Calculations on a (100) film of CaPd2As2 (about 9 Å thick (on the ordered crystal's own axes), with Si for the outermost As) with PBEsol yield a mean distance to the nearest neighbour of 2.546 Å, a height between the outermost atoms of 6.574 Å and a distance from a replaced site to the nearest atom of the rest of the film of 2.398 Å. Calculations on Ga3AlAs2P2 (Cm) with r²SCAN+D3(BJ)-ATM yield a formation energy of -0.53 eV per atom. With PBE, we obtain for a zinc-on-aluminum substitution (ZnAl) in Mg2AlIn (P2/m) (sublattice concentration 1/8) (remark: doubtful: it includes the strain energy of another functional's geometry) a substitution energy of -0.11 eV. Calculations on Mg3Zn5Se6Te2 (P1) with LDA yield a density of 4.789 g/cm³, a mean distance to the nearest neighbour of 2.468 Å, a lattice constant a of 7.859 Å, a lattice constant b of 7.880 Å, a lattice constant c of 8.209 Å and a mean distance from Zn to its 4 nearest neighbours of 2.478 Å. Calculations on a (001) film of Ta2NbGe4Si2 (about 13 Å thick (on the ordered crystal's own axes), with Ti for the outermost Ge) with PBEsol yield a density of states within about 0.2 eV of the Fermi level of 0.950 states/eV per atom. In the lab, bulk Mn3Ir (L12 (AuCu3 type), Pm-3m) shows a band gap of 0 eV (metallic, no gap). With WC, we obtain for the (0001) surface plane of Mn3Ir (P63/mmc) (6.0 Å slab) (remark: doubtful) a calculated band gap of 0.00 eV. Calculations on the (110) surface plane of Pb2TeS (P4/mmm) (6.3 Å slab) with PBEsol yield an ionization energy of 4.39 eV. Calculations on the neutral nitrogen vacancy (VN) in hexagonal antiperovskite LiBa3N (30 atoms/cell) with LDA yield a density of states within about 0.4 eV of the Fermi level of 0.978 states/eV per atom. With r²SCAN, we obtain for IrNi2CuPtAl5 (Cm) a volume of 14.1 Å³ per atom. Calculations on the (100) surface of Ga2Al3P2As3 (Imm2) (6.0 Å film) with PBEsol yield an electron affinity of 4.94 eV. Calculations on W4Se7Te (P3m1) with LDA yield a calculated widest gap near the Fermi level of 0.815 eV and a calculated gap between filled and empty levels of 0.815 eV. Calculations on InGaAl2O6 (R3) with HSE06 (remark: doubtful: it includes the strain energy of another functional's geometry) yield an energy of mixing from InAlO3 and GaAlO3 in the R32 structure of 4.421 meV/atom. Calculations on Cs2IBr (P4/mmm) with r²SCAN yield a shear modulus (Hill average) of 4.80 GPa, a Young's modulus (Hill average) of 12.49 GPa, a Poisson's ratio (Hill average) of 0.301, a longitudinal speed of sound in a polycrystal of 2.165 km/s, a transverse speed of sound in a polycrystal of 1.155 km/s and an elastic Debye temperature of 101.3 K. With PBE, we obtain for a (001) film of CdO (about 7 Å thick, with Mg for the outermost Cd) an ionization energy of 4.66 eV. Calculations on LaAlTa2O8 (Cm) with r²SCAN yield a density of 6.287 g/cm³, a mean distance to the nearest neighbour of 1.917 Å, a lattice constant a of 12.70 Å, a lattice constant b of 3.870 Å, a lattice constant c of 7.595 Å and a β of the conventional cell of 111.9 °. Calculations on the (110) surface plane of diamond cubic silicon (Fd-3m) (3.8 Å thick hydrogen-passivated film) with revTPSS yield an electron affinity of 2.97 eV. Calculations on an atomically thin sheet of GeSSe (P21/m) (3 monolayers) with PBE+D3(BJ) yield a work function of 5.64 eV. Calculations on a neutral N vacancy (next to 3 W and 2 Zr) in ZrWN2 (P-6m2) (32-atom cell) with PBEsol yield a density of states within about 0.4 eV of the Fermi level of 0.411 states/eV per atom. With r²SCAN, we obtain for Ti3IrSi4 (Pm) (remark: doubtful: the average over energy may be far from the value at the Fermi level itself, and can even change the other way) a density of states within about 0.4 eV of the Fermi level of 0.506 states/eV per atom. In the lab, CsCl (Pm-3m) shows an ionisation energy of 7.71 eV (photoelectric threshold). Calculations on the (110) surface plane of alpha-cesium chloride (Pm-3m) (14.4 Å slab) with LDA yield an ionization energy of 5.52 eV. Calculations on the (10-10) surface plane of YSc2N3 (P-3m1) (5.6 Å slab) with PBEsol yield a mean distance to the nearest neighbour of 2.021 Å, a distance between the film's outermost nuclei of 4.151 Å and a shortest distance between two atoms of 1.978 Å. With HSE06, we obtain for Ag3In2BiO6 (C2/m) a calculated widest gap near the Fermi level of 2.986 eV and a calculated gap between filled and empty levels of 2.986 eV. With SevenNet-0 (machine-learned potential), we obtain for YGaO3 (R3c) a transverse speed of sound in a polycrystal of 3.249 km/s and an elastic Debye temperature of 475.2 K. With HSE06@PBE, we obtain for the (001) surface plane of Ge2Si (Cmcm) (16.4 Å thick hydrogen-passivated film) an electron affinity of 3.73 eV.